layered hexagonal ZnO, held flat, with Si substituted on 4.17% of cation sites and 4.17% of cation sites left vacant for charge compensation, fully relaxed, single Zn44Si2O48 SQS / DFT (r2SCAN) (remark: not checked against measurements) / total energy relative to the wurtzite structure: 108.3 meV per formula unit